First-principles data

Formula	Space group	Case	measured	Theory	Remark	Result
Pd3Te8	R-3	-	-	optB88-vdW	-	density of states within about 0.4 eV of the Fermi energy 0.539 states/eV per atom
Sr3Ca3Pb10	C2	-	-	r2SCAN+SOC	-	density of states within about 0.4 eV of the Fermi energy 0.443 states/eV per atom
HfScIr2	P42/mmc	[100] axis strained uniaxially by +1.2%	-	PBEsol	doubtful: the cells may differ in a second way, such as a distortion that only some of them made, so their differences needn't come from the stated change	density of states within about 0.4 eV of the Fermi energy 0.584 states/eV per atom
MnPd2	Fmmm	-	MnPd2 (orthorhombic, Pnma): ordered moment = 4 μB (powder, for Mn, sample with 32 at% Mn, neutron diffraction)	AM05	-	density of states within about 0.4 eV of the Fermi energy 0.569 states/eV per atom; maximum site-projected spin moment 3.491 μB
AlMnSb2O8	Cmmm	fixed CrMnSb2O8 cell	-	PBEsol	-	density of states within about 0.4 eV of the Fermi energy 0.189 states/eV per atom; spin polarization around the Fermi energy 75.57 %; maximum site-projected spin moment 3.569 μB
In3B5N6As2	Pmm2	-	-	rev-vdW-DF2	-	density of states within about 0.4 eV of the Fermi energy 0.331 states/eV per atom
Mn13Co2	C2/m	-	-	PBEsol	doubtful	density of states within about 0.4 eV of the Fermi energy 1.304 states/eV per atom; spin polarization around the Fermi energy 12.00 %; maximum site-projected spin moment 1.405 μB
TaNb2Co8Al	R3m	[0001] axis strained uniaxially by +1%	-	SCAN	-	density of states within about 0.4 eV of the Fermi energy 0.914 states/eV per atom; spin polarization around the Fermi energy -3.60 %; maximum site-projected spin moment 1.324 μB
Ta2TiSi3C6	P3m1	-	-	r2SCAN	doubtful: the average over energy may be far from the value at the Fermi level itself, and can even change the other way	density of states within about 0.4 eV of the Fermi energy 0.290 states/eV per atom
Zr5Al3	I4/mcm	-	-	LDA	-	density of states within about 0.4 eV of the Fermi energy 1.131 states/eV per atom
LaPdMnGe2	I-4m2	spins up-up-down	-	MS-PBEl	-	density of states within about 0.4 eV of the Fermi energy 0.412 states/eV per atom; spin polarization around the Fermi energy 1.52 %; maximum site-projected spin moment 3.698 μB
Ba4CuAgAu2O8	I4/mmm	-	-	BLYP	-	density of states within about 0.4 eV of the Fermi energy 0.721 states/eV per atom